Simulation summary

gaseous Sn(SiH3)3 (name: tris(silyl)tin) was studied in binary-encounter-Bethe (BEB) theory on G0W0 levels//ωB97X-D3(BJ) (remark: not checked against measurements), where its ⟨σ_ion v⟩ for Maxwellian electrons at kT_e = 2 eV equals 1.1e-15 m³/s, its ⟨σ_ion v⟩ for Maxwellian electrons at kT_e = 3 eV equals 7.3e-15 m³/s, its ⟨σ_ion v⟩ for Maxwellian electrons at kT_e = 5 eV equals 3.9e-14 m³/s and its ⟨σ_ion v⟩ for Maxwellian electrons at kT_e = 10 eV equals 1.7e-13 m³/s.
Within binary-encounter-Bethe (BEB) theory on G0W0 levels//ωB97X-D3(BJ), gaseous MoCp(CO) (name: carbonyl(cyclopentadienyl)molybdenum) (remark: not checked against measurements; a ground state's spin is unsure) is found to have a ⟨σ_ion v⟩ for Maxwellian electrons at kT_e = 2 eV of 2.4e-15 m³/s, a ⟨σ_ion v⟩ for Maxwellian electrons at kT_e = 3 eV of 1.1e-14 m³/s, a ⟨σ_ion v⟩ for Maxwellian electrons at kT_e = 5 eV of 4.9e-14 m³/s and a ⟨σ_ion v⟩ for Maxwellian electrons at kT_e = 10 eV of 1.9e-13 m³/s.
Within binary-encounter-Bethe (BEB) theory on G0W0 levels//ωB97X-D3(BJ), gaseous ZnEt(CF3) (name: ethyl(trifluoromethyl)zinc) (remark: not checked against measurements) is found to have a ⟨σ_ion v⟩ for Maxwellian electrons at kT_e = 2 eV of 1.6e-16 m³/s, a ⟨σ_ion v⟩ for Maxwellian electrons at kT_e = 3 eV of 1.6e-15 m³/s, a ⟨σ_ion v⟩ for Maxwellian electrons at kT_e = 5 eV of 1.2e-14 m³/s and a ⟨σ_ion v⟩ for Maxwellian electrons at kT_e = 10 eV of 7.5e-14 m³/s.
gaseous BH3(NMe3) (name: trihydrido(trimethylamine)boron) was studied in binary-encounter-Bethe (BEB) theory on G0W0 levels//ωB97X-D3(BJ) (remark: not checked against measurements), where its ⟨σ_ion v⟩ for Maxwellian electrons at kT_e = 2 eV equals 2.8e-16 m³/s, its ⟨σ_ion v⟩ for Maxwellian electrons at kT_e = 3 eV equals 2.5e-15 m³/s, its ⟨σ_ion v⟩ for Maxwellian electrons at kT_e = 5 eV equals 1.8e-14 m³/s and its ⟨σ_ion v⟩ for Maxwellian electrons at kT_e = 10 eV equals 9.8e-14 m³/s.